| crystal | system | theory | remark | adsorption energy penalty vs. the clean surface (positive = weaker binding) [eV] |
|---|---|---|---|---|
| HCOOH on the Ru(0001) surface at a 2,3-dimethyl-1,3-butadiene precoverage of 1.3 molecules nm⁻² | 1.59 nm² cell, dmbd: 2,3-dimethylbutadiene | RPBE//rev-vdW-DF2 | the same calculation in rev-vdW-DF2 missed its lab check on clean surfaces; the clean surface's cell may differ in width | 0.05 |